(110) surface of tungsten, initially bare, with 3.5 chlorine atoms added per square nanometer, recoil ejection of WCl from the surface, WCl with its shared ligands kicked outward normal to the surface, its W bonded to 10 surface W atoms and its Cl atoms making 2 bonds to surface W, W 1.91 Å under the uppermost atom, 0.85 nm², 0 K, one run at 12.74 eV recoil | r2SCAN molecular dynamics | kinetic energy of the WCl along the normal (at 16.14 fs) 11.38 eV | kinetic energy of the WCl along the normal (at 33.46 fs) 9.55 eV | kinetic energy of the WCl along the normal (at 52.17 fs) 7.51 eV | kinetic energy of the WCl along the normal (at 71.94 fs) 5.67 eV | kinetic energy of the WCl along the normal (at 94.35 fs) 4.16 eV | kinetic energy of the WCl along the normal (at 124.47 fs) 2.72 eV